Simulation summary

We ran PBEsol on Ca2TiCrO6 (space group P4/mmm) (at 8 GPa) and found that its near-Fermi-level density of states (DOS, window half-width ≈ 0.2 eV) is 0.288 states/eV per atom, its electron spin polarization in an energy window around EF is 93.50 % and its maximum atom-resolved spin moment is 1.737 μ_B.

When NZr (space group P6_3/mmc, #194) is calculated with r2SCAN+rVV10, the near-Fermi-level density of states (DOS, window half-width ≈ 0.2 eV) is 0.318 states/eV per atom.

When a two-dimensional (2D) nanosheet of PdS5SeTa2 (uniaxial strain of +3% parallel to the shortest primitive vector, no Poisson relaxation) is calculated with PW91, the near-Fermi-level density of states (DOS, window half-width ≈ 0.2 eV) is 0.146 states/eV per atom.

When Si2TiZr (space group Pmmn, #59) (at 12 GPa) is calculated with PBE, the near-Fermi-level density of states (DOS, window half-width ≈ 0.2 eV) is 0.356 states/eV per atom.

We ran r2SCAN on Cu3Au-type Pt3Ti (remark: doubtful) and found that its near-Fermi-level density of states (DOS, window half-width ≈ 0.2 eV) is 0.331 states/eV per atom and its avg. Fermi velocity vF is 2.842 10⁵ m/s.

We ran PBE on NaS (space group Fm-3m) (at 6 GPa) and found that its near-Fermi-level density of states (DOS, window half-width ≈ 0.2 eV) is 1.607 states/eV per atom, its avg. Fermi velocity vF is 2.313 10⁵ m/s and its H − H(P63/mmc) is 563.2 meV/atom.

We ran revPBE+D3 on AlAsGaN (space group P3m1, #156) and found that its near-Fermi-level density of states (DOS, window half-width ≈ 0.2 eV) is 0.100 states/eV per atom.

When C3GeSi3Sn (space group P3m1, #156) (at 9 GPa) is calculated with TPSS, the near-Fermi-level density of states (DOS, window half-width ≈ 0.2 eV) is 0.176 states/eV per atom.